compound, case, functional, remark, quadrupole coupling C_Q of ¹⁷O [MHz]
InGaZnO4 in the amorphous state, "O atom (bonded to 1 In and 2 Ga at 1.84 to 2.21 Å), no defects, quench #8", LAK on r2SCAN geometries, such values missed their lab check; a learned potential made the glass, 5.82